formula, space group, method, average DOS within approximately ±0.2 eV of the Fermi level [states/eV per atom]
Sn2Ag3Cu3, "R3m, no. 160", RPBE, 0.236